First-principles data

DD-PBE0 on HSE06 geometries run on boron nitride (BN) (F-43m, no. 216), C-vacancy pair (C_{B}–V_{B}), charge 0, spin 1, about Cs symmetry, nucleus: B with 4 N at 1.52 to 1.59 Å, 3.05 Å from the atom with the most spin, mean of 2 alike finished: isotropic ¹¹B hyperfine coupling constant = -7.06 MHz, dipolar hyperfine coupling T of ¹¹B (A∥ = a_iso + 2T) = 1.40 MHz, CQ(¹¹B) = -0.41 MHz, Voronoi atomic spin population ρ = -0.003 electrons